{"compound": "NiCoSi2", "space_group": "Pmc21, #26", "method": "PET-OMat-S (machine-learned potential)", "formation enthalpy [eV per atom]": -0.51}
{"compound": "Au5Sr", "space_group": "P6/mmm, #191", "method": "TPSS", "mean density of states in a window of roughly ±0.4 eV centred on EF [states/eV per atom]": 0.365}
{"compound": "Al5P2As3", "space_group": "R3m", "system": "neutral P vacancy (site 2 of 2), 40-atom cell", "method": "PBEsol", "average outward movement of the atoms coordinating the defect site [Å]": -0.184, "maximum host-atom displacement [Å]": 0.538}
{"compound": "Ta2AsP", "space_group": "Imm2, #44", "system": "neutral lithium interstitial, 36-atom cell, from the pure elements", "method": "PBE", "formation enthalpy [eV]": 1.10}